{"formula": "suspended 6-cation-layer-thick TiO2 membrane cut parallel to the (101) plane of anatase (I41/amd)", "case": "clean surface", "xc": "r²SCAN+rVV10", "remark": "not checked against measurements", "average bond length d_avg of surface O coordinated to 2 metal atoms [Å]": 1.83, "average Bader charge of surface O_2c [e]": -1.03, "average bond length d_avg of surface O coordinated to 3 metal atoms [Å]": 1.97, "average Bader charge of surface O_3c [e]": -1.21}